Computed values

| compound | functional | remark | result |
|---|---|---|---|
| O adatom defect in free-standing monolayer h-BN | r2SCAN+rVV10 | not checked against measurements | formation energy for charge state q = 0, with O$_{2}$ gas as the source 1.25 eV |
| freestanding 1T-ZrSe$_{2}$ monolayer with one Cl adatom | rev-vdW-DF2 | depends on the cell's size; not checked against measurements | formation energy for charge state q = 0, with Cl$_{2}$ gas as the source -0.37 eV |
| isolated cobalt adatom on an unsupported 2H-WSe$_{2}$ monolayer | r2SCAN+rVV10 | not checked against measurements | ΔH$_{f}$ for q = 0 with hcp Co as the reservoir 3.18 eV |
| MoSi$_{2}$N$_{4}$ (monolayer, free-standing), defect: V_Si | r2SCAN+rVV10 | not checked against measurements | formation energy when neutral (from diamond-structure Si) 9.91 eV |
| an adatom of Pt on free-standing monolayer 2H-MoTe2 | rev-vdW-DF2 | the same atoms are lower as another defect; not checked against measurements | ΔH$_{f}$(q = 0) vs fcc Pt 2.36 eV |
| substitutional O on the S site in freestanding 2H-MoS$_{2}$ monolayer | rev-vdW-DF2 | not checked against measurements | ΔH$_{f}$ of the neutral defect from O$_{2}$ gas and α-S -1.36 eV |
| CH at the S site of a free-standing CdI2-type (1T) HfS$_{2}$ monolayer | DFT-HSE06 | depends on the cell's size; a lower bound, as the guest's own compounds aren't counted; not checked against measurements | formation energy of the defect in its neutral state, Hf-rich, with C from graphite and H from H$_{2}$ gas 1.49 eV; formation energy of the defect in its neutral state, S-rich, with C from graphite and H from H$_{2}$ gas 4.14 eV |
| Y on Se's site in free-standing monolayer 1T-PtSe2 | r2SCAN+rVV10 | depends on the cell's size; the same atoms are lower as another defect; not checked against measurements | formation energy when neutral (from hcp Y and solid Se) -0.35 eV |
| Bi substituting for In in free-standing monolayer InSe | r2SCAN+rVV10 | not checked against measurements | formation energy of the neutral defect relative to solid Bi and solid In 1.81 eV |
| substitutional W on one S site with an adjacent S vacancy on the opposite side of free-standing monolayer 2H-WS$_{2}$ | DFT-HSE06 | not checked against measurements | formation energy in the neutral charge state (chemical potentials from bcc W and α-S) 9.74 eV; E$_{f}$ (q = 0, W-rich) 6.99 eV; E$_{f}$ (q = 0, S-rich) 12.48 eV |
| an adatom of Au on free-standing monolayer GaSe | DFT-HSE06 | not checked against measurements | ΔH$_{f}$(q = 0) vs fcc Au 2.50 eV |
| Ni_Pd in a penta-PdS$_{2}$ single layer without substrate | DFT-HSE06 | a hybrid suits the metal reservoir poorly; not checked against measurements | formation energy when neutral (from fcc Ni and fcc Pd) 0.15 eV |
| NH on P's site in free-standing monolayer phosphorene | r2SCAN+rVV10 | not checked against measurements | formation energy when neutral (from N2 gas, H2 gas and black P) 0.80 eV; formation energy when neutral (with P from the monolayer itself and the rest from the elements) 0.90 eV |
| Si_Sn point defect in suspended monolayer 1T-SnS$_{2}$ | rev-vdW-DF2 | not checked against measurements | formation energy when neutral (from diamond-structure Si and α-Sn) -0.09 eV |
| F_Se in a penta-PdSe$_{2}$ single layer without substrate | r2SCAN+rVV10 | a lower bound, as the guest's own compounds aren't counted; not checked against measurements | energy of formation when neutral, selenium-rich, taking fluorine from F$_{2}$ gas -0.88 eV; energy of formation when neutral, palladium-rich, taking fluorine from F$_{2}$ gas -1.14 eV |
| adatom of Se on the S face of free-standing Janus 2H-MoSSe monolayer | r2SCAN+rVV10 | not checked against measurements | formation energy in the neutral charge state (μ_Se from bulk Se) 1.17 eV |